Computed values

r²SCAN gives YBO2Se [Cmc21] (+2.4% uniaxial strain along [010]) a strain energy of 1.939 meV/atom and an axial stress under uniaxial loading (tensile positive) of 1.495 GPa.
PET-OMat-S (machine-learned potential) predicts that MnPdS2 [No. 166] has a wavenumber of the lowest-lying optical phonon at the Brillouin zone centre (negative if imaginary) of 72.64 cm⁻¹.
r²SCAN predicts that InGa3PAs2Sb [No. 1] has a volume per atom of 24.9 Å³ per atom.
N12 predicts that NaFeClBr3 [P1] has a maximum local spin moment of 3.540 μB.